BaSr3Y2O6 (space group C2) by vdW-DF-cx (remark: doubtful: it includes the strain energy of another functional's geometry) => formation energy from the elements -3.03 eV atom⁻¹
Ni4AuAl3 (space group P4/mmm) by HSE06 (remark: doubtful: it includes the strain energy of another functional's geometry) => formation energy from the elements -0.55 eV atom⁻¹
Nb5MnIr4 (space group P4/mmm) by BEEF-vdW (remark: doubtful: it includes the strain energy of another functional's geometry) => formation energy from the elements -0.41 eV atom⁻¹
SrNiSn2Ge (space group I4mm) by HSE06 => formation energy from the elements -0.45 eV atom⁻¹
Sc2CuGeO5 (space group P3m1) by rev-vdW-DF2 => formation energy from the elements -2.27 eV atom⁻¹
Ru6CoNi3 (space group P4mm) by PBEsol => formation energy from the elements 0.16 eV atom⁻¹
AuInGeS4 (space group I-4) by HSE06 => formation energy from the elements -0.38 eV atom⁻¹
ZnInAsTe (space group R3m) by RPA@r2SCAN => formation energy from the elements -0.45 eV atom⁻¹